Calculated properties

We ran strained cells' levels (r2SCAN, without spin-orbit coupling) on K<sub>2</sub>AuSb (Cmcm, No. 63) and found that its conduction-band deformation potential is 1.3 eV. When RbTbO2 (R-3m) is calculated with r2SCANh, the enthalpy of formation is -2.95 eV atom⁻¹. We ran DFT (r2SCAN) on TiGeSi (Cmcm, No. 63) and found that its λ⟨ω²⟩ is 183 meV² and its ω<sub>log</sub> (r2SCAN, with any SOC correction) is 27.2 meV. When Cu<sub>2</sub>In<sub>2</sub>TeS<sub>3</sub> (C2, No. 5) is calculated with Boltzmann equation in r2SCAN, the off-diagonal share of κ<sub>lat</sub> at 300 K with the r2SCAN meta-GGA is 1.51 %, the lattice thermal conductivity anisotropy ratio κ<sub>max</sub>/κ<sub>min</sub> at 300 K (BTE, r2SCAN) is 1.11, the lattice thermal conductivity along the least conductive direction at 300 K (BTE, r2SCAN) is 6.00 W/mK, the mean relative phonon linewidth at 300 K (r2SCAN) is 2.6 % and the Tr(κ<sub>L</sub>)/3 at 300 K from DFT (r2SCAN) and the Boltzmann transport equation is 6.28 W/mK. We ran DFT (r2SCAN) on Ti<sub>2</sub>MnB<sub>2</sub> (P4/mbm, No. 127) and found that its theoretical band gap E<sub>g</sub> is 0.00 eV. We ran DFT (r2SCAN) on Sc6SbO12 (R-3) and found that its enthalpy of formation is -3.30 eV atom⁻¹. We ran DFT (r2SCAN) on TaAu<sub>3</sub> (I4/mmm, No. 139) and found that its G-modulus is 53 GPa and its Young's modulus of elasticity is 147 GPa. When ScAuAl<sub>2</sub> (Cmcm, No. 63) is calculated with Eliashberg theory (on r2SCAN's linear response, with PBEsol's spin-orbit correction), the Sommerfeld coefficient γ (r2SCAN, SOC-corrected where applicable) is 3.69 mJ/(mol K²), the anisotropic Eliashberg Tc with the r2SCAN functional (incl. SOC correction, if any) is 0.0 K, the electron-phonon interaction constant λ is 0.269, the r2SCAN-based isotropic Migdal–Eliashberg critical temperature corrected for spin-orbit interaction where applicable is 0.0 K, the λ⟨ω²⟩ (r2SCAN, with any SOC correction) is 149 meV² and the Allen–Dynes logarithmic average frequency is 17.5 meV. When BaSi<sub>4</sub>O<sub>9</sub> (P321, No. 150) is calculated with hybrid DFT (HSE06), the theoretical smallest valence-to-conduction band separation at the same k-point is 6.47 eV, the ρ is 3.97 g cm⁻³ and the energy above the convex hull of competing phases is 49 meV per atom. When Ti<sub>8</sub>Al (I4/mmm, No. 139) is calculated with DFT (r2SCAN) (remark: the magnetic order is undecided), the net magnetization is 0.00 μB per atom. We ran DFT (r2SCAN) on the (0001) face of ilmenite ZnSnO<sub>3</sub> and found that its surface energy per unit area is 0.55 J/m2. When ScTi4N6 (Cmcm) is calculated with DFT (r2SCAN), the volume is 10.1 Å³ per atom. We ran an optimally tuned hybrid (PBE-based) on MgBeTe<sub>2</sub> (I-42d, No. 122) and found that its tuned short-range exact-exchange admixture is 40.3 % and its spread of the Wannier function used for tuning is 2.99 Å². When alpha-ZrSi (Pnma) is calculated with DFT (r2SCAN), the enthalpy of formation is -0.98 eV atom⁻¹. Experimentally, ZrSi (Pnma) has a formation enthalpy of -37 kcal/mol (FeB type, 298 K). We ran Boltzmann equation in r2SCAN on AgTaWO<sub>6</sub> (R3, No. 146) and found that its fraction of the phonon thermal conductivity carried by interband tunneling at 300 K (r2SCAN BTE) is 11.16 %, its lattice thermal conductivity anisotropy ratio κ<sub>max</sub>/κ<sub>min</sub> at 300 K (BTE, r2SCAN) is 1.01, its minimum over directions of the r2SCAN lattice thermal conductivity (LTC) at 300 K is 4.60 W/mK, its mean fractional phonon linewidth at T = 300 K from r²SCAN Boltzmann transport calculations is 2.95 % and its Tr(κ<sub>L</sub>)/3 at 300 K from DFT (r2SCAN) and the Boltzmann transport equation is 4.64 W/mK. We ran r2SCAN with the gap of HSE06, with independent particles on Lu<sub>2</sub>TeO<sub>6</sub> (P4<sub>2</sub>/mnm, No. 136) and found that its largest principal refractive index in the long-wavelength limit is 1.97 and its WDD single-effective-oscillator energy E<sub>o</sub> is 10.3 eV. When CdSn<sub>3</sub>Nb<sub>2</sub>O<sub>9</sub> (Cm, No. 8) is calculated with DFT (r2SCAN), the ρ is 5.70 g cm⁻³, the energy above the convex hull of competing phases is 89 meV per atom and the cohesive energy per atom is 5.29 eV atom⁻¹. When Al<sub>5</sub>Si (Cmmm, No. 65) is calculated with DFT (r2SCAN), the relative width of the superconducting gap distribution on the Fermi surface in r2SCAN, with any spin-orbit coupling correction is 47 %, the intrinsic London penetration depth from r²SCAN, with any correction for spin-orbit coupling is 23 nm, the clean-limit coherence length (r2SCAN, with any SOC correction) is 271 nm, the λ⟨ω²⟩ (r2SCAN, with any SOC correction) is 436 meV² and the ω<sub>log</sub> (r2SCAN, with any SOC correction) is 22.1 meV. When the (011) face of ordered LiMg<sub>0.25</sub>Hg<sub>0.75</sub> (Immm, No. 71) is calculated with DFT (r2SCAN), the surface energy per unit area is 0.65 J/m2. We ran Boltzmann equation in the hybrid HSE06, with Zr's mass set to 12 on Na<sub>2</sub>ZrTe<sub>3</sub> (C2/m, No. 12) (temperature: 300, mass of: Zr, mass: 12.0) and found that its relative coherence contribution to the lattice thermal conductivity at 300 K (BTE, HSE06, mass of one element modified) is 26.06 %, its 4ph share of the total scattering rate of heat-carrying phonons at 300 K (HSE06 phonon BTE, mass substitution on one element) is 17.4 %, its phonon mean free path at 50% cumulative lattice thermal conductivity at 300 K (BTE, HSE06, one element's mass changed) is 9.3 nm, its a-axis lattice thermal conductivity at 300 K (BTE, HSE06, atomic mass of one element modified) is 1.14 W/mK, its BTE-calculated LTC along the b axis at 300 K using the HSE06 hybrid functional with one element assigned a different mass is 1.02 W/mK and its c-axis κ<sub>L</sub> at 300 K (HSE06, phonon BTE, one element's mass modified) is 0.70 W/mK. We ran r2SCAN's bands fitted to HSE06's (with spin-orbit coupling) on ordered Mg<sub>0.5</sub>Zn<sub>0.5</sub>S (Pna2<sub>1</sub>, No. 33) (temperature: 900, bands: hse06, carriers: holes, doping: 19) and found that its E<sub>CBM</sub> − E<sub>VBM</sub> of the bands used (HSE06+SOC) is 4.05 eV. We ran Ziman's formula (on r2SCAN's electron-phonon coupling, with PBEsol's spin-orbit correction) on PtAg<sub>2</sub> (P-3m1, No. 164) and found that its phonon-limited TCR at 300 K (r2SCAN, including any SOC correction) is 0.348 % per K. We ran DFT (r2SCAN) on Sr<sub>2</sub>Nb<sub>2</sub>O<sub>7</sub> (C2/m, No. 12) and found that its enthalpy of formation is -3.13 eV atom⁻¹. We ran r2SCAN with independent particles and G0W0's gap on Ga<sub>4</sub>SnSb<sub>2</sub>Se (I-42m, No. 121) and found that its spread of the absorption onset energy E<sub>onset</sub> between polarisations is 0.15 eV, its independent-particle electronic dielectric constant is 14.60, its photovoltaic efficiency limit for an absorber thickness of 30 nm is 5.19 % and its α(589 nm) is 39.90 per μm.